DFT results

dimerized Si(100)-(2×1) surface saturated with one H atom per dimer atom, reaction Si-H* + RuCpEt(CO)2 → Si-RuEt(CO)2* + CpH (RuCpEt(CO)2 = dicarbonyl(cyclopentadienyl)(ethyl)ruthenium), slab cell with a surface area of 1.18 nm² by ωB97M-V//r2SCAN+rVV10 (remark: not checked against measurements) => energy of the adsorbed products relative to the separated reactants 0.61 eV, E(separated products) − E(separated reactants) 1.46 eV, E_des of the gaseous product 0.86 eV
amorphous indium gallium zinc oxide with an atomic ratio of In:Ga:Zn = 1:2:1, O atom (bonded to 3 In and 1 Ga at 1.89 to 2.47 Å), quenched structure 4, no defects by r2SCAN with semicore states (remark: such values missed their lab check; a learned potential made the glass; the sign means little, as η is near 1) => electric quadrupole coupling constant C_Q of the O-17 nucleus 2.93 MHz
bare Mo(110), reaction MoO2Cl2 → MoO2Cl2* (between the inhibitors) at a full inhibitor layer of butanoic acid (bound by nPrCOOH → C4H7O* + O* + ½ H2; 3.9 per nm²), 1.54 nm² cell by optB88-vdW//r2SCAN+rVV10 (remark: not checked against measurements; a lower path may exist; the inhibitors move aside, over an unknown barrier; the top may be a constrained point on the way into the layer) => energy of the transition state with respect to the separated reactants -0.39 eV, activation barrier from the adsorbed state 0.77 eV
the gas-phase protolysis WOCl4 + HI → WOCl3I + HCl by PBE0-D3(BJ)//ωB97X-D3(BJ) (remark: the same calculation in ωB97M-V missed its lab check on activation energies) => enthalpy of activation at 298 K (singlet pathway, from separated reactants) 34.0 kJ/mol
carbon in Fd3̄m, Niᵢ center, neutral charge state by PBEsol (remark: from a small supercell, whose images affect the defect strongly) => on-site force constant of Ni along the softest direction 10.8 eV/Å², Ni self-force constant in the principal direction of intermediate stiffness 52.5 eV/Å², on-site IFC of Ni (stiffest axis) 52.5 eV/Å²
elementary step C₂H₂_ads → 2 CH_ads at the Si-terminated tetragonal MoSi₂(112) surface by harmonic transition-state theory on optB88-vdW//rev-vdW-DF2 (remark: the same calculation in rev-vdW-DF2 missed its lab check on barriers; the surface itself rearranges) => log₁₀ of the forward rate constant k_f (s⁻¹) at 200 °C 2.3, log₁₀ of the forward rate constant k_f (s⁻¹) at 300 °C 4.2, log₁₀ of the forward rate constant k_f (s⁻¹) at 400 °C 5.6, log10 of the backward rate constant in site⁻¹ s⁻¹ at 300 °C and unit coverages -1.7, log10 of the reaction probability per incident gas molecule at 300 °C 0.0
amorphous InGaZnO4 of low density (4.75 g/cm³), O atom (bonded to 1 In and 2 Ga; 3.91 Å from the defect) at an O vacancy holding one H (charge -1; as H on metal; the missing O was bonded to 1 In and 3 Zn; nearest metals Zn at 1.7 Å, In at 2.0 Å, Zn at 2.3 Å, Zn at 3.1 Å and Zn at 3.2 Å) by r2SCAN (remark: not checked against measurements; a learned potential made the glass; it may ionize in a larger cell; metals trap two of the electrons, and in HSE06 such forms are almost never as stable as charge +1; without the cell's charged background, about 0.2 eV higher per unit of positive charge; with the core hole its sign may differ) => initial-state O 1s binding energy relative to the average for oxygen in the defect-free film -0.14 eV, ΔE_B(O 1s, initial state) with respect to the same site in the defect-free cell -0.30 eV
regular Si-O bond near the a-SiO₂/a-InGaZnO₄ interface, 0.4 Å into the amorphous InGaZnO4 from interface 1, total charge 0, reaction: among the atoms of Si-O + a free H atom, a step that breaks In-O, In-O and Zn-O and forms In-O, Zn-O, Zn-O and O-H by HISS + transition-state theory with a kT/h prefactor (remark: one path at one site in one model; a more direct path may be much lower; not checked against measurements) => log10 k_f (k_f in s⁻¹, ZPE-corrected) at 125 °C 9.0, log10 k_f (k_f in s⁻¹, ZPE-corrected) at 400 °C 10.9
formation of CH₃* and NH* from CH₃NH* on the Mo/N-terminated (001) facet of β-phase Mo₂N by harmonic transition-state theory on optB88-vdW//rev-vdW-DF2 (remark: the same calculation in rev-vdW-DF2 missed its lab check on barriers) => log₁₀ of the forward rate constant k_f (s⁻¹) at 200 °C -2.4, log₁₀ of the forward rate constant k_f (s⁻¹) at 300 °C 0.4, log₁₀ of the forward rate constant k_f (s⁻¹) at 400 °C 2.3, log10 of the backward rate constant in site⁻¹ s⁻¹ at 300 °C and unit coverages -5.2
alpha-quartz silica in P3₂21, Fᵢ center, charge 0, spin 1/2, about C1 symmetry, nucleus: Si with 4 O at 1.61 to 1.62 Å, 6.52 Å from the atom with the most spin by DD-PBE0 on HSE06 geometries => spin density integrated over the atom's Voronoi cell 0.000 electrons
cobalt monosilicide in P2₁3, freestanding (100) thin film (t = 1.1 nm), at 300 K, transport along the less conducting in-plane <100> axis, 20 atomic layers thick, two Co/Si surfaces each cut 1.32 Å above the adjacent Co/Si layer by PBEsol on rescaled r2SCAN geometries (remark: not checked against measurements; functionals differ widely on its moments) => ballistic Landauer conductance per unit width at μ − E_F = -0.2 eV 4.42 G₀/nm, ballistic Landauer conductance per unit width at μ − E_F = -0.1 eV 5.06 G₀/nm, ballistic Landauer conductance per unit width at μ − E_F = +0.1 eV 4.78 G₀/nm, ballistic Landauer conductance per unit width at μ − E_F = +0.2 eV 6.03 G₀/nm
HBr adsorbate on NbSi₂(101̄2), Si-terminated by detailed balance with unit sticking on r2SCAN+rVV10//rev-vdW-DF2 (remark: the same calculation in rev-vdW-DF2 missed its lab check on binding energies) => base-10 logarithm of the desorption rate constant in s⁻¹ at 200 °C 11.8, base-10 logarithm of the desorption rate constant in s⁻¹ at 300 °C 12.2, base-10 logarithm of the desorption rate constant in s⁻¹ at 400 °C 12.4
cyclo[C(CH2CH3)CH2CH2CH2CH2] adsorbed on Rh(211) by rev-vdW-DF2 => d(C_ads–Rh_surf), shortest 2.10 angstrom, d(H_ads–Rh_surf), shortest 1.84 angstrom, r_max(C–C), adsorbate-internal bonds 1.54 angstrom, d_C–H of the adsorbed species 1.23 angstrom
an isolated pair of neutral Br and Ta atoms, lowest electronic state found, relative to the separate atoms by scalar-relativistic Hartree-Fock (remark: not checked against measurements) => interaction energy at a separation of 0.35 Å 8737.6 eV, interaction energy at a separation of 0.4 Å 5955.8 eV, interaction energy at a separation of 0.45 Å 4198.6 eV, interaction energy at a separation of 0.5 Å 3020.0 eV, interaction energy at a separation of 0.6 Å 1581.5 eV, interaction energy at a separation of 0.7 Å 880.1 eV
bare W(110) surface, bis(ethylbenzene)molybdenum adsorbed on a full inhibitor layer of butanal (bound by butanal → C4H7O* + ½ H2; 4.0 per nm²), less one molecule per cell,, slab cell with a surface area of 1.48 nm² by optB88-vdW//r2SCAN+rVV10 (remark: not checked against measurements) => adsorption energy of the intact molecule, negative when bound -1.25 eV
H_i in a-In-Ga-Zn-O (In:Ga:Zn = 1:4:1), q = +1, H attached to an O that binds Ga at 1.96 Å and 1.97 Å, with the second-nearest O 1.85 Å from H by r2SCAN (remark: a learned potential made the glass; this method's wavenumbers just missed their lab check) => harmonic O-H stretching frequency 3365 1/cm, O–H bond length 0.984 angstrom, Bader net charge on hydrogen 0.62 e